Computed values

formula  symmetry  system  method  magnetic moment on the C atom [Bohr magnetons]  magnetic moment on the H atom [Bohr magnetons]
Co  Fm-3m  C-H pair (interstitial C and interstitial H), 108-site supercell, 2.54 Å apart, sharing 2 host neighbours, C beside 6 Co, H beside 6 Co  r2SCAN  0.15  0.02